Crystal & Symmetry & Case & Functional & Remark & Result \\
\hline
PtSSe & - & two-dimensional crystal, parallel-stacked bilayer, Se on top of Se & r²SCAN+rVV10 & doubtful & ionization energy 6.26 eV \\
ZnCdHg2S4 & Pm & 2 + 2 superlattice & PBEsol & doubtful: the gap is so narrow that the bands may be inverted & mean electron mass 0.05 m_e \\